Calculated properties

Formula, Space group, Case, Method, Calculated VBM–CBM gap [eV]
CdAlSbS, R3m, -, HSEsol, 0.89
Ti4NbCo5, P4/mmm, -1.6% biaxial strain in the (100) plane, rMS-RPBEl, 0.00